First-principles data

hafnium tin sulfide HfSnS₄, ultrathin sheet by HSE06 hybrid DFT → electron affinity 6.04 eV
BiSbTe₃, ultrathin sheet by DFT-LDA → electron affinity 4.36 eV
lithium aluminum iodide LiAlI₄, ultrathin sheet by r2SCAN+rVV10 → electron affinity 4.24 eV
HfSe2, sheet, +1.6% biaxial strain in its plane by r2SCAN meta-GGA → electron affinity 4.87 eV
PbHgSe2, sheet, -1.5% biaxial strain in its plane by HSE03 (remark: doubtful) → electron affinity 5.05 eV
GeAs2STe3, sheet by DFT-LDA (remark: doubtful) → electron affinity 4.33 eV
tin vanadium oxide Sn₃V₂O₈, ultrathin sheet, +3.6% in-plane biaxial strain by revPBE → electron affinity 3.04 eV
ScBiSTe₂, ultrathin sheet, +2% in-plane biaxial strain by DFT (PBEsol) (remark: doubtful) → electron affinity 5.15 eV
MoSe2, sheet, +1% uniaxial strain along a shortest lattice vector by rev-vdW-DF2 → electron affinity 4.03 eV
ordered W₀.₅Mo₀.₅Se₂, ultrathin sheet, at the lattice parameters of WMoS₄ by DFT (PBE) → electron affinity 3.62 eV
Hf3Se5Te, sheet, -1.2% biaxial strain in its plane by PW91 → electron affinity 5.01 eV
BiSbSe₃, ultrathin sheet, +2.4% in-plane biaxial strain by r2SCAN meta-GGA (remark: doubtful) → electron affinity 5.30 eV
Sb2Te2Se, sheet, +4% biaxial strain in its plane by HSE06@PBE → electron affinity 4.32 eV
GeBi₂Te₄, ultrathin sheet, +2% uniaxial strain along the shortest lattice vector by PW91 → electron affinity 4.32 eV
BiIn2SbTe6, sheet, +1% uniaxial strain along a shortest lattice vector by SCAN → electron affinity 5.29 eV
GeAsSe, ultrathin sheet, in-plane uniaxial ε = +2%, ⊥ shortest lattice translation by DFT (PBE) → electron affinity 3.93 eV